Computed values

Within DFT (LDA), NaLiTaNbO$_{6}$ (space group C2, No. 5) (remark: doubtful: it includes the strain energy of another functional's geometry) is found to have an energy of mixing ΔE$_{mix}$ (reference states: Li$_{2}$TaNbO$_{6}$ and Na$_{2}$TaNbO$_{6}$, both in space group C2) of -2.194 meV/atom.